Computed values

DFT (r2SCAN) predicts that Cu2SnS3 in Cmc21, #36 has a Cu 3d PDOS at EF (states/eV/Cu atom) of 0.005, a Sn 5s PDOS at EF (states/eV/Sn atom) of 0.00, a Sn 5p PDOS at EF (states/eV/Sn atom) of 0.00 and a S 3p PDOS at EF (states/eV/S atom) of 0.003.
DFT (r2SCAN) predicts that Sr3Pt8Sn in R3m, #160 has a mean atoms-in-molecules (AIM) basin volume for Sr of 16.3 Å³, a mean atoms-in-molecules (AIM) basin volume for Pt of 20.7 Å³ and a mean atoms-in-molecules (AIM) basin volume for Sn of 20.4 Å³.
r2SCAN+rVV10 gives C14H26N4 in P-1, #2 a pressure derivative of the band gap of -61.2 meV/GPa, a computed derivative of the band gap with respect to ln V of 0.69 eV, a computed change in the smallest direct energy gap per unit volumetric strain of 0.51 eV and a bulk modulus −V(∂P/∂V) of 11.3 GPa.
DFT (r2SCAN) predicts that NbCu3 in Pmmn, #59 has a dNN(Cu–Cu) of 2.52 Å and a shortest Nb–Cu bond length of 2.59 Å.
DFT (r2SCAN) gives Ti6GeTe2 in P-62m, #189 a DOS(EF) (with SOC) of 0.70 per eV per atom.
DFT (r2SCAN) predicts that ZrBe in Cmcm, #63 has a dNN(Be–Be) of 2.24 Å and a shortest Zr–Be bond length of 2.69 Å.
r2SCAN+U+rVV10 predicts that PaTiBr6 in C2/m, #12 has a shortest Ti–Br bond length of 2.70 Å and a shortest Pa–Br bond length of 2.79 Å.
r2SCAN+U gives Hg2Co2O2(SO4)2·H2O in Pbcm, #57 an average Bader charge of Hg of 1.09 e, an average Bader charge of Co of 1.49 e, an average Bader charge of H of 0.66 e, an average Bader charge of S of 4.10 e and an average Bader charge of O of -1.33 e.
DFT (r2SCAN) gives NbRuGe in P-62m a L* of 82, a redness (a*) of -3, a CIELAB yellow-blue coordinate b* of 4 and a C*ab of 5.
DFT (r2SCAN) gives VAgAu2 in P4/mmm, #123 an imaginary part of the interband dielectric function at 3 eV of 8.0 and an imaginary part of the interband dielectric function at 5 eV of 5.4.
DFT (r2SCAN) gives the Mössbauer hyperfine parameters of 119Sn in Pd2Pt3Sn2 in C2/m, #12 a Sn IS vs. CaSnO3 or SnO2 of 1.45 mm/s, a quadrupole splitting ΔEQ of Sn of 0.60 mm/s, a tin electric field gradient (Vzz) of -7.23 ×10²¹ V/m² and a quadrupole asymmetry parameter for tin of 0.14.
DFT (r2SCAN) predicts that Ba2Zn4Ga3Si in P-4m2, #115 has a plasma energy ħω_p of 4.51 eV, a Fermi velocity vF (rms) of 6.13 ×10⁵ m/s, a figure of merit ρ0λ of 15.7 ×10⁻¹⁶ Ω m², a minimum plasma frequency of 3.19 eV, a max. plasma freq. of 5.04 eV and a ρλ along the most favorable axis of 12.6 ×10⁻¹⁶ Ω m².